{"compound": "B1 MgO", "system": "C_O center", "method": "DD-RSH-CAM", "shortest C–Mg bond length, q = 0 [Å]": 2.19, "C displacement from the ideal lattice site, charge state 0 [Å]": 0.00, "shortest C–Mg bond length, q = -1 [Å]": 2.12, "C displacement from the ideal lattice site, charge state -1 [Å]": 0.00, "shortest C–Mg bond length, q = -2 [Å]": 2.06, "C displacement from the ideal lattice site, charge state -2 [Å]": 0.00}
{"compound": "tetragonal MgF2", "system": "C_i center", "method": "DD-RSH-CAM", "remark": "the guest may have taken a host atom's site", "shortest C–Mg bond length, q = -3 [Å]": 2.09}